Simulation summary

Formula & Case & Method & Remark & Initial-state O 1s core-level binding energy shift relative to the O average in the defect-free film [eV] & Initial-state chemical shift of the O 1s XPS binding energy from the same atom's defect-free value [eV] \\
\hline
low-density amorphous structure of InGaZnO4 at 5.53 grams per cubic centimetre & O atom (neighbours Ga at 1.82 Å (which has 4 O), In at 2.13 Å (3 O), In at 2.20 Å (6 O); 2.95 Å from the defect) at an O vacancy holding one H (charge -1; as H on metal; the missing O was bonded to 2 In and 1 Zn; nearest metals Zn at 1.7 Å, In at 1.7 Å, In at 2.3 Å, Zn at 3.2 Å and In at 3.3 Å) & r2SCAN meta-GGA & not checked against measurements; a learned potential made the glass; metals trap two of the electrons, and in HSE06 such forms are almost never as stable as charge +1; without the cell's charged background, about 0.2 eV higher per unit of positive charge; with the core hole its sign may differ & -0.26 & -0.68 \\